Calculated properties

amorphous SiO2 with 4.1 OH per nm², reaction C5H13O2Si* + H2O → C5H14O3Si + H* at a full inhibitor layer of trimethoxy(propyl)silane (bound by Si(nPr)(OMe)3 + H* → SiC5H13O2* + CH4O; 2.8 per nm²), 1.45 nm² cell, gas at 10 Pa by transition-state theory on r2SCAN+rVV10 (remark: this method missed its lab check on layers' densities and losses; one patch of a glass that a learned potential made; the loss may only thin the layer; the slab has a lower form) => log10 of the net rate per site in s⁻¹ at 150 °C, ignoring competing reactions -10.8, log10 of the net rate per site in s⁻¹ at 250 °C, ignoring competing reactions -8.7, log10 of the net rate per site in s⁻¹ at 350 °C, ignoring competing reactions -7.3, log10 of the net rate per site in s⁻¹ at 450 °C, ignoring competing reactions -6.3